Computed values

| formula | case | theory | remark | result |
|---|---|---|---|---|
| OH-terminated amorphous SiO2 (4.1 OH nm⁻²) | reaction O-H* + Ru(tmm)(CO)3 → O-Ru(CO)3(tmm·H)* (Ru(tmm)(CO)3 = tricarbonyl(trimethylenemethane)ruthenium) at a full inhibitor layer of butyl(dimethylamino)dimethylsilane (bound by SiMe2(nBu)(NMe2) + H* → SiC6H15* + C2H7N; 2.1 per nm²), less one molecule per cell,, 1.45 nm² cell | r2SCAN+rVV10 | not checked against measurements; from a constrained structure, not a true saddle; one patch of a glass that a learned potential made; the slab has a lower form | transition-state energy referenced to the reactants at infinite separation 0.65 eV; activation barrier relative to the adsorbed state 1.33 eV; change in transition-state energy on inhibition, inhibited minus uninhibited, most favourable site on each surface 0.48 eV |
| clean tungsten (110) surface | reaction WOCl4 → WOCl3* + Cl* at a full inhibitor layer of butanethiol (bound by BuSH → C4H9* + S* + ½ H2; 2.7 per nm²), 1.48 nm² cell | optB88-vdW//r2SCAN+rVV10 | not checked against measurements; an unconfirmed saddle; the inhibitors move aside, over an unknown barrier; the top may be a constrained point on the way into the layer | transition-state energy referenced to the reactants at infinite separation -1.01 eV |
| bare Ru(0001) | reaction [C5H7O2]* + RuCpEt(CO)2 → [C5H7O2]Ru(C5H5)Et(CO)* + CO (RuCpEt(CO)2 = dicarbonyl(cyclopentadienyl)(ethyl)ruthenium) at a full inhibitor layer of acetylacetone (enol) (bound by Hacac → C5H7O2* + ½ H2; 2.5 per nm²), less one molecule per cell,, 1.57 nm² cell | r2SCAN+rVV10 | not checked against measurements; from a constrained structure, not a true saddle | transition-state energy referenced to the reactants at infinite separation 0.12 eV; activation barrier relative to the adsorbed state 1.04 eV |
| native copper oxide modeled as Cu2O(100) with 5.6 bridging OH nm⁻² | reaction C6H11O* + H2O → C6H12O + OH* at a full inhibitor layer of 3-hexyne (bound by hexyne + H* → C6H11*; 2.8 per nm²), 1.43 nm² cell | r2SCAN+rVV10 | this method missed its lab check on layers' densities and losses; the reference surface relaxed to a lower form | transition-state energy referenced to the reactants at infinite separation 0.27 eV; reaction energy from the separated reactants to the adsorbed products 0.11 eV; ΔE_r for non-interacting reactants going to non-interacting products 0.49 eV; ΔE_des (gaseous product) 0.37 eV |
| OH-terminated amorphous Al2O3 (7.2 OH nm⁻²) | reaction [C6H6N]* + Mo(NtBu)2(NMe2)2 → NMe2* + [C6H6N]Mo(NtBu)2(NMe2) (Mo(NtBu)2(NMe2)2 = bis(tert-butylimido)bis(dimethylamido)molybdenum) at a full inhibitor layer of aniline (bound by aniline + OH* → C6H6N* + H2O; 4.5 per nm²), 1.11 nm² cell | ωB97M-V//r2SCAN+rVV10 | not checked against measurements; a higher saddle may lie on the way; a surface atom is drawn up, over an unknown barrier; an inhibitor lifts off the surface, over an unknown barrier; from a constrained structure, not a true saddle; includes a rearrangement of the surface; one patch of a glass that a learned potential made; the slab has a lower form; the top may be a constrained point on the way into the layer | transition-state energy referenced to the reactants at infinite separation 2.57 eV |
| a-SiC:H with 42 at.% H (modeled as Si40C44H60) | reaction Si-C + H2O → Si-OH + H-C of one molecule with one Si-C bond, mean over 3 typical bonds | r2SCAN on r2SCAN+rVV10 geometries | barely checked against measurements; the glass is a bond-switching model; probably about 0.2 eV too low, to judge by coupled cluster on molecules | barrier height ΔE‡ relative to the infinitely separated molecule and glass 2.77 eV; ΔE‡ relative to the molecule's lowest minimum beside the bond 2.90 eV |
| bare Mo(110) | reaction HfCl4 → HfCl4* (between the inhibitors) at a full inhibitor layer of trimethoxy(propyl)silane (bound by Si(nPr)(OMe)3 → SiC5H13O2* + CH2O* + ½ H2; 2.0 per nm²), less one molecule per cell,, 1.54 nm² cell | r2SCAN+rVV10 | not checked against measurements; the top may be a constrained point on the way into the layer | transition-state energy referenced to the reactants at infinite separation -0.88 eV; activation barrier relative to the adsorbed state 1.90 eV |
| clean copper (111) surface | reaction C4H9S* + H2 → BuSH + H* at a full inhibitor layer of butanethiol (bound by BuSH → C4H9S* + ½ H2; 6.1 per nm²), 1.48 nm² cell | r2SCAN+rVV10 | this method missed its lab check on layers' densities and losses; a higher saddle may lie on the way | transition-state energy referenced to the reactants at infinite separation 1.17 eV; maximum barrier from a local minimum on the reaction path 0.84 eV |
| pristine (100) surface of TiN | reaction [C3H7O]* + Ru(EtCp)2 → EtCp* + [C3H7O]Ru(EtCp) (Ru(EtCp)2 = bis(ethylcyclopentadienyl)ruthenium) at a full inhibitor layer of isopropanol (bound by iPrOH → C3H7O* + ½ H2; 5.0 per nm²), less one molecule per cell,, 1.78 nm² cell | rev-vdW-DF2//r2SCAN+rVV10 | not checked against measurements; from a constrained structure, not a true saddle | transition-state energy referenced to the reactants at infinite separation 5.45 eV; activation barrier relative to the adsorbed state 6.13 eV |
| a-Si:H with 10 at.% H (H12Si108 model) | reaction Si-Si + H2O → Si-OH + H-Si of one molecule with one Si-Si bond, lowest found in a search over such bonds | r2SCAN on r2SCAN+rVV10 geometries | barely checked against measurements; a learned potential made the glass; some cells of the glass have a lower form; probably about 0.2 eV too low, to judge by coupled cluster on molecules | barrier height ΔE‡ relative to the infinitely separated molecule and glass 0.79 eV |
| a-Si3N4 with an areal density of 4.3 per nm² for NH2 and 4.3 per nm² for NH | reaction [C4H10O3Si]H* + HfCp(NMe2)3 → [C4H10O3Si]Hf(C5H5)(NMe2)2* + HNMe2 (HfCp(NMe2)3 = (cyclopentadienyl)tris(dimethylamido)hafnium) at a full inhibitor layer of butyltrihydroxysilane (bound by Si(nBu)(OH)3 + NH2* → SiC4H11O3* + NH3; 3.4 per nm²), less one molecule per cell,, 1.16 nm² cell | rev-vdW-DF2//r2SCAN+rVV10 | not checked against measurements; its edge-sharing tetrahedra may be unusually reactive; one patch of a glass that a learned potential made; the reference layer relaxed to a lower form; the slab has a lower form | transition-state energy referenced to the reactants at infinite separation -0.97 eV; activation barrier relative to the adsorbed state 0.15 eV; reaction energy from the separated reactants to the adsorbed products -1.58 eV; ΔE_r for non-interacting reactants going to non-interacting products -1.32 eV |
| OH-terminated amorphous HfO2 (6.7 OH nm⁻²) | reaction O-H* + Hf(NMe2)4 → O-Hf(NMe2)3* + HNMe2 (Hf(NMe2)4 = tetrakis(dimethylamido)hafnium) at a full inhibitor layer of iodoethane (bound by EtI → C2H5* + I*; 1.7 per nm²), less one molecule per cell,, 1.19 nm² cell | r2SCAN+rVV10 | not checked against measurements; one patch of a glass that a learned potential made; other bonds change too | transition-state energy referenced to the reactants at infinite separation -1.09 eV; activation barrier relative to the adsorbed state 0.47 eV; change in transition-state energy on inhibition, inhibited minus uninhibited, most favourable site on each surface 0.96 eV; reaction energy from the separated reactants to the adsorbed products -2.28 eV; ΔE_r for non-interacting reactants going to non-interacting products -1.39 eV |
| amorphous phase of HfAl2O5 | reaction Al-O + H2O → Al-OH + H-O of one molecule with one Al-O bond, at one 1.75 Å bond picked as typical, with the attacked Al bonded to 4 O, and the leaving O to 1 Al and 2 Hf at angles of 96° and 126° to the bond | r2SCAN+rVV10 | barely checked against measurements; a learned potential made the glass; other bonds change too; probably about 0.2 eV too low, to judge by coupled cluster on molecules; the search is unsure in glasses with a metal; the attacked bond doesn't fully break; includes a lasting rearrangement of the glass | barrier height ΔE‡ relative to the infinitely separated molecule and glass 1.34 eV |
| OH-terminated amorphous TiO2 (4.1 OH nm⁻²) | reaction [C6H6N]* + TiCl4 → Cl* + [C6H6N]TiCl3 at a full inhibitor layer of aniline (bound by aniline + OH* → C6H6N* + H2O; 2.7 per nm²), 1.46 nm² cell | rev-vdW-DF2//r2SCAN+rVV10 | not checked against measurements; a lower path may exist; from a constrained structure, not a true saddle; one patch of a glass that a learned potential made; the products lie above the transition state; the top may be a constrained point on the way into the layer | transition-state energy referenced to the reactants at infinite separation -0.50 eV |
| hydroxylated m-ZrO2(-111) surface (4.5 bridging OH/nm²) | reaction O-H* + Hf(NMe2)4 → O-Hf(NMe2)3* + HNMe2 (Hf(NMe2)4 = tetrakis(dimethylamido)hafnium) at a full inhibitor layer of butanal (bound by butanal + H* → C4H9O*; 3.0 per nm²), less one molecule per cell,, 1.33 nm² cell | ωB97M-V//r2SCAN+rVV10 | not checked against measurements; an unconfirmed saddle | transition-state energy referenced to the reactants at infinite separation -1.93 eV; activation barrier relative to the adsorbed state 0.57 eV; change in transition-state energy on inhibition, inhibited minus uninhibited, most favourable site on each surface 0.70 eV |
| amorphous phase of GeO2 | reaction Ge-O + H2O → Ge-OH + H-O of one molecule with one Ge-O bond, at one 1.75 Å bond picked as typical, with the attacked Ge bonded to 4 O, and the leaving O to 2 Ge at an angle of 132° to the bond | PBE0-D3(BJ) on r2SCAN+rVV10 geometries | barely checked against measurements; a learned potential made the glass; probably about 0.2 eV too low, to judge by coupled cluster on molecules; the attacked bond doesn't fully break | barrier height ΔE‡ relative to the infinitely separated molecule and glass 0.91 eV |
| organosilicate glass (SiCOH) with 25% of its bridges as Si-CH2-Si (Si32C16O48H32 model) | reaction Si-O + H2 → Si-H + H-O of one molecule with one Si-O bond, at one 1.63 Å bond picked for a low transition state, with the attacked Si bonded to 3 O and 1 C, and the leaving O to 2 Si at an angle of 127° to the bond | PBE0-D3(BJ) on r2SCAN+rVV10 geometries | barely checked against measurements; the glass is a bond-switching model; probably about 0.2 eV too low, to judge by coupled cluster on molecules; the highest of 2 saddles | barrier height ΔE‡ relative to the infinitely separated molecule and glass 2.30 eV; ΔE‡ relative to the molecule's lowest minimum beside the bond 2.39 eV |
| amorphous Si44O66 (SiOₓ, x = 1.5) | reaction Si-O + H2O → Si-OH + H-O of one molecule with one Si-O bond, at one 1.6 Å bond picked as typical, with the attacked Si bonded to 4 O, and the leaving O to 2 Si at an angle of 156° to the bond | r2SCAN on r2SCAN+rVV10 geometries | barely checked against measurements; the glass is a bond-switching model; probably about 0.2 eV too low, to judge by coupled cluster on molecules; the attacked bond doesn't fully break; a higher saddle may lie on the way | barrier height ΔE‡ relative to the infinitely separated molecule and glass 1.50 eV; ΔE‡ relative to the molecule's lowest minimum beside the bond 1.30 eV |
| bare Pt(111) | reaction HfCl4 → HfCl3* + Cl* at a full inhibitor layer of bis(dimethylamino)dimethylsilane (bound by SiMe2(NMe2)2 → SiC6H17N2* + ½ H2; 1.2 per nm²), 1.67 nm² cell | rev-vdW-DF2//r2SCAN+rVV10 | not checked against measurements | transition-state energy referenced to the reactants at infinite separation -1.93 eV; activation barrier relative to the adsorbed state 0.40 eV; change in transition-state energy on inhibition, inhibited minus uninhibited, most favourable site on each surface -0.72 eV; reaction energy from the separated reactants to the adsorbed products -2.00 eV |